Simulation summary

Compound & Functional & Remark & Reaction threshold energy from thermochemistry at 0 K [eV] \\
\hline
gas-phase dissociative ionization e⁻ + Pt(MeCp)Me → PtMe + MeCp⁺ + 2 e⁻ & PBE0-D3(BJ)//ωB97X-D3(BJ) & not checked against measurements; a ground state's spin is unsure & 10.31 \\
gas-phase dissociative electron attachment e⁻ + GeMe3(OSiMe3) → GeMe2(OSiMe3) + CH3⁻ & r2SCAN-D4//ωB97X-D3(BJ) & not checked against measurements & 3.28 \\